Compound  Case  Theory  Remark  Relative energy E_rel with the polar configuration as reference [meV per 4-atom cell]
single layer of SnS-type PbS  with no polar displacement, on the polar form's lattice  r2SCAN+rVV10  not checked against measurements; it has no polar well  0.00
SnS-type single-layer PbGeSSe (top sublayer Ge + S, bottom sublayer Pb + Se)  high-symmetry nonpolar form, relaxed lattice  r2SCAN  not checked against measurements  306.25
single layer of SnS-type SnTe  at +2% strain along the zigzag axis with the other axis held, in a form with no polar shift, on the polar form's lattice  LDA  not checked against measurements; the gap closes, so it's sensitive to the k-mesh; it has no polar well  0.00
SnS-type single-layer SnGeSSe (top sublayer Ge + S, bottom sublayer Sn + Se)  high-symmetry nonpolar form, relaxed lattice  LDA  not checked against measurements  111.03